First-principles data

Calculations on the reaction (O)2SiH(NMe2)* + H2O → (O)2SiH(OH)* + HNMe2 (co-reactant's ligand exchange; following O-H* + SiH(NMe2)3 → O-SiH(NMe2)2* + HNMe2 and then O-H* + O-SiH(NMe2)2* → (O)2SiH(NMe2)* + HNMe2; the grafted Si is bonded to two O of the surface) on amorphous SiO2 with 4.1 OH per nm² (1.45 nm² cell) with rev-vdW-DF2//r2SCAN+rVV10 (remark: r2SCAN+rVV10 missed its lab check on barriers; one patch of a glass that a learned potential made) yield an activation barrier (from the adsorbed state) of 0.64 eV, a transition-state energy (relative to the separated reactants) of 0.11 eV, a reverse barrier (from the adsorbed products) of 1.14 eV and an overall barrier (largest rise from any state to a later one, desorption included) of 0.74 eV.
With HSE06-D3(BJ)//r2SCAN+rVV10, we obtain for the reaction O-H* + Sn(NMe2)4 → O-Sn(NMe2)3* + HNMe2 (first ligand exchange) on Ge(100)-2×1 covered by OH and H (one each per dimer), same-side OH arrangement along the dimer row (surface cell area 1.28 nm²) (remark: r2SCAN+rVV10 missed its lab check on barriers) an activation barrier (from the adsorbed state) of 0.08 eV, a transition-state energy (relative to the separated reactants) of -1.11 eV, a reverse barrier (from the adsorbed products) of 0.39 eV and an overall barrier (largest rise from any state to a later one, desorption included) of 0.31 eV.